Calculated properties

- CrB-type tantalum monoboride, p-type conduction: HSE06 + SOC S (900 K, doping 1e+18 cm⁻³) -33 μV K⁻¹, S (900 K, doping 1e+19 cm⁻³) -33 μV K⁻¹, S (900 K, doping 1e+20 cm⁻³) -33 μV K⁻¹, S (900 K, doping 1e+21 cm⁻³) -32 μV K⁻¹